With HSE06, we obtain for rhombohedral H2SZr (R3m, No. 160) a theoretical lowest direct bandgap of 0.96 eV and a theoretical band gap including spin-orbit coupling of 0.75 eV.
With HSE06, we obtain for tetragonal Tl4GaBr5 (thallium gallium bromide) (I4/mmm, No. 139) a theoretical lowest direct bandgap of 2.54 eV, a theoretical band gap including spin-orbit coupling of 2.33 eV and a theoretical Eg^dir (with SOC) of 2.33 eV.
With HSE06, we obtain for monoclinic SrP5 (strontium phosphide) (P21, No. 4) a theoretical lowest direct bandgap of 1.21 eV and a theoretical band gap including spin-orbit coupling of 1.09 eV.
With HSE06, we obtain for monoclinic Tl3Sr2PaO6 (thallium strontium protactinium oxide) (C2/m, No. 12) a theoretical lowest direct bandgap of 2.95 eV, a theoretical band gap including spin-orbit coupling of 2.69 eV and a theoretical Eg^dir (with SOC) of 2.77 eV.
Calculations on triclinic C7H7Cl2NO2S (P-1, No. 2) with HSE06 yield a theoretical lowest direct bandgap of 4.55 eV and a theoretical band gap including spin-orbit coupling of 4.50 eV.
With HSE06, we obtain for HgInF6 (P-1) a theoretical lowest direct bandgap of 1.85 eV and a theoretical band gap including spin-orbit coupling of 1.74 eV.
Calculations on triclinic CaH6O16S4 (P-1, No. 2) with HSE06 yield a theoretical lowest direct bandgap of 8.09 eV and a theoretical band gap including spin-orbit coupling of 8.08 eV.
With r2SCAN, we obtain for Bi2PaMoO8 (Cmmm) a theoretical lowest direct bandgap of 0.95 eV and a theoretical band gap including spin-orbit coupling of 0.71 eV.
Calculations on monoclinic NaCeAgSe3 (sodium cerium silver selenide) (P21/m, No. 11) with HSE06 yield a theoretical lowest direct bandgap of 1.09 eV, a theoretical band gap including spin-orbit coupling of 0.86 eV and a theoretical Eg^dir (with SOC) of 0.96 eV.
With HSE06, we obtain for CsMoH2Cl8 (P-1) a theoretical lowest direct bandgap of 1.53 eV.
Calculations on monoclinic BaCsO4P (P21/m, No. 11) with HSE06 yield a theoretical lowest direct bandgap of 6.28 eV and a theoretical band gap including spin-orbit coupling of 6.21 eV.
With GW (G0W0 from r2SCAN), we obtain for hexagonal magnesium carbodiimide (P63/mmc, No. 194) a theoretical lowest direct bandgap of 6.82 eV, a quasi-particle pole strength at the valence band top of 0.81 and a quasiparticle weight at the conduction band minimum of 0.84.
With HSE06, we obtain for CsTl2IF2 (P21/m) a theoretical lowest direct bandgap of 3.96 eV, a theoretical band gap including spin-orbit coupling of 3.57 eV and a theoretical Eg^dir (with SOC) of 3.64 eV.
With HSE06, we obtain for caesium silver antimony chloride double perovskite (Fm-3m, No. 225) a theoretical lowest direct bandgap of 3.26 eV, a theoretical band gap including spin-orbit coupling of 2.10 eV and a theoretical Eg^dir (with SOC) of 3.16 eV.
Calculations on monoclinic Hf3N2O3 (Cm, No. 8) with GW (G0W0 from r2SCAN) yield a theoretical lowest direct bandgap of 5.02 eV, a quasi-particle pole strength at the valence band top of 0.78, a quasiparticle weight at the conduction band minimum of 0.82, a theoretical band gap including spin-orbit coupling of 4.77 eV and a theoretical Eg^dir (with SOC) of 4.98 eV.
With r2SCAN+U, we obtain for rhombohedral B2FeGaO6 (R-3, No. 148) a theoretical lowest direct bandgap of 2.60 eV.
With r2SCAN+U, we obtain for cubic Ba2CrAmO6 (barium chromium americium oxide) (Fm-3m, No. 225) a theoretical lowest direct bandgap of 0.99 eV and a theoretical band gap including spin-orbit coupling of 0.82 eV.
Calculations on monoclinic LaAuSnTe3 (lanthanum gold tin telluride) (P21/m, No. 11) with r2SCAN+rVV10 yield a theoretical lowest direct bandgap of 0.90 eV and a theoretical band gap including spin-orbit coupling of 0.53 eV.
With HSE06, we obtain for rhombohedral RbNdIn2I6 (rubidium neodymium indium iodide) (R3, No. 146) (remark: 4f levels left out) a theoretical lowest direct bandgap of 2.96 eV.
Calculations on monoclinic Na2BaMnCl8 (sodium barium manganese chloride) (P2/m, No. 10) with HSE06 yield a theoretical lowest direct bandgap of 1.64 eV.
With r2SCAN+U, we obtain for trigonal NaAgPuBr6 (sodium silver plutonium bromide) (P-31c, No. 163) a theoretical lowest direct bandgap of 0.75 eV and a theoretical band gap including spin-orbit coupling of 0.89 eV.
With HSE06, we obtain for monoclinic C6H9N3OS (P21/c, No. 14) a theoretical lowest direct bandgap of 4.24 eV and a theoretical band gap including spin-orbit coupling of 4.24 eV.
With r2SCAN+rVV10, we obtain for tetragonal In2GaAlS4 (indium gallium aluminum sulfide) (I-4, No. 82) a theoretical lowest direct bandgap of 2.02 eV.
Calculations on tetragonal Ra3Ti2S7 (radium titanium sulfide) (I4/mmm, No. 139) with HSE06 yield a theoretical lowest direct bandgap of 0.81 eV, a theoretical band gap including spin-orbit coupling of 0.63 eV and a theoretical Eg^dir (with SOC) of 0.70 eV.
With HSE06, we obtain for orthorhombic diantimony triselenide (Fdd2, No. 43) a theoretical lowest direct bandgap of 0.54 eV, a theoretical band gap including spin-orbit coupling of 0.38 eV and a theoretical Eg^dir (with SOC) of 0.40 eV. Experiment gives Sb2Se3 (Pnma) a smallest direct gap of 1.22 eV and a band gap of 1.15 eV.
With HSE06, we obtain for rhombohedral BrGdH2 (R-3m, No. 166) a theoretical lowest direct bandgap of 2.89 eV.
Calculations on tetragonal CeGe4Mn2O12 (P4/nbm, No. 125) with HSE06 yield a theoretical lowest direct bandgap of 1.75 eV.
With HSE06, we obtain for trigonal Ba3BiPu2O9 (barium bismuth plutonium oxide) (P-3m1, No. 164) a theoretical lowest direct bandgap of 2.23 eV.
With HSE06, we obtain for monoclinic EuFMoO4 (P21/c, No. 14) a theoretical lowest direct bandgap of 3.64 eV.
Calculations on cubic Cu5FeO8 (copper iron oxide) (F-43m, No. 216) with r2SCAN+U yield a theoretical lowest direct bandgap of 0.47 eV.
Calculations on tetragonal zirconium(IV) oxide with GW (G0W0 from r2SCAN) yield a theoretical lowest direct bandgap of 6.15 eV, a quasi-particle pole strength at the valence band top of 0.77, a quasiparticle weight at the conduction band minimum of 0.81, a theoretical band gap including spin-orbit coupling of 6.06 eV and a theoretical Eg^dir (with SOC) of 6.14 eV. Measurements on it find a band gap of 5.8 eV (tetragonal). Measurements on ZrO2 (tetragonal, P42/nmc) find a smallest direct gap of 5.87 eV (film, nanostructure, 5 nm layers in Al2O3 nanolaminate, Al2O3 absorption subtracted, optical transmission and reflection).
With HSE06, we obtain for K3AgS2 (R-3c) a theoretical lowest direct bandgap of 3.51 eV and a theoretical band gap including spin-orbit coupling of 3.38 eV.